Simulation summary

Ti2BiLiO6 in Pmm2, uniaxial ε_[100] = +2.4%, ε_⊥ = 0 by PBE (remark: doubtful) => conduction-band effective mass 1.49 mₑ
ordered Sn0.75Si0.25C in P-43m by optB86b-vdW => conduction-band effective mass 8.89 mₑ